Simulation summary

Au₃Ag₃Al₂(101̄0) surface in P6̄2m, 6.3 Å thin film
functional: DFT-PBEsol
nearest-neighbor distance averaged over all atoms: 2.682 Å
film thickness measured between the outermost atomic centers: 4.806 Å
separation of the closest pair of atoms: 2.592 Å

CaLa₂ThN₄(100) surface in I4/mmm, 7.7 Å thin film
functional: hybrid DFT (HSE06)
nearest-neighbor distance averaged over all atoms: 2.445 Å
film thickness measured between the outermost atomic centers: 5.152 Å
separation of the closest pair of atoms: 2.378 Å

Fe₄Ge, (110) thin film, about 9 Å thick, with cobalt in place of the outermost iron
functional: DFT-PBEsol
nearest-neighbor distance averaged over all atoms: 2.392 Å
distance between the outermost atomic planes: 7.546 Å
nearest-neighbour distance from a substitution site to the rest of the slab: 2.364 Å

RuCuAl₄(101) surface in P4/mmm, 10.0 Å thin film
functional: DFT-PBEsol
nearest-neighbor distance averaged over all atoms: 2.468 Å
film thickness measured between the outermost atomic centers: 7.991 Å
separation of the closest pair of atoms: 2.419 Å

BaIrO3 in P63mc, (10-10) surface, 9.9 Å film
functional: DFT (r2SCAN)
nearest-neighbor distance averaged over all atoms: 2.163 Å
film thickness measured between the outermost atomic centers: 8.130 Å
separation of the closest pair of atoms: 2.003 Å

Cu2GeS2Se in Imm2, (010) surface, 11.2 Å film
functional: DFT (r2SCAN)
nearest-neighbor distance averaged over all atoms: 2.240 Å
film thickness measured between the outermost atomic centers: 9.520 Å
separation of the closest pair of atoms: 2.199 Å

Sr6N2OF3 in C2/m, (010) surface, 11.1 Å film
functional: DFT-PBEsol
nearest-neighbor distance averaged over all atoms: 2.446 Å
film thickness measured between the outermost atomic centers: 9.611 Å
separation of the closest pair of atoms: 2.346 Å

FrMnBr₃(101̄0) surface in P6₃/mmc, 6.6 Å thin film
functional: hybrid DFT (HSE06)
remark: not the ground state
nearest-neighbor distance averaged over all atoms: 2.899 Å
film thickness measured between the outermost atomic centers: 4.183 Å
separation of the closest pair of atoms: 2.668 Å

MgMnRhPt, (110) thin film, about 9 Å thick, with cadmium in place of the outermost magnesium
functional: DFT-PBEsol
nearest-neighbor distance averaged over all atoms: 2.604 Å
distance between the outermost atomic planes: 7.329 Å
nearest-neighbour distance from a substitution site to the rest of the slab: 2.732 Å

ZrSnSe₄ in P2/m, 2D slab, 2-layer
functional: r²SCAN+D3(BJ)
nearest-neighbor distance averaged over all atoms: 2.686 Å
distance between the outermost atomic planes: 9.376 Å
average interlayer spacing: 6.220 Å

HfPtPd2 in Cmcm, (001) surface, 4.6 Å film
functional: DFT (r2SCAN)
nearest-neighbor distance averaged over all atoms: 2.639 Å
film thickness measured between the outermost atomic centers: 2.392 Å
separation of the closest pair of atoms: 2.591 Å

YbAuSb, (101̄0) thin film, about 8 Å thick, with palladium in place of the outermost gold
functional: DFT-PBEsol
nearest-neighbor distance averaged over all atoms: 2.754 Å
distance between the outermost atomic planes: 6.803 Å
nearest-neighbour distance from a substitution site to the rest of the slab: 2.569 Å

Ta₃Nb₄Rh, (110) thin film, about 9 Å thick, with molybdenum in place of the outermost niobium
functional: DFT-PBEsol
nearest-neighbor distance averaged over all atoms: 2.653 Å
distance between the outermost atomic planes: 6.782 Å
nearest-neighbour distance from a substitution site to the rest of the slab: 2.593 Å

CsRbCd₂P₂(112̄0) surface in P3̄m1, 4.4 Å thin film
functional: hybrid DFT (HSE06)
nearest-neighbor distance averaged over all atoms: 2.713 Å
film thickness measured between the outermost atomic centers: 6.644 Å
separation of the closest pair of atoms: 2.411 Å

SrAgBi(110) surface in F4̄3m, 12.5 Å thin film
functional: DFT (r2SCAN)
nearest-neighbor distance averaged over all atoms: 3.006 Å
film thickness measured between the outermost atomic centers: 11.48 Å
separation of the closest pair of atoms: 2.757 Å

Ti₂Fe₃Pt₄(001) surface in C2/m, 23.0 Å thin film
functional: DFT-PBEsol
nearest-neighbor distance averaged over all atoms: 2.628 Å
film thickness measured between the outermost atomic centers: 21.84 Å
separation of the closest pair of atoms: 2.539 Å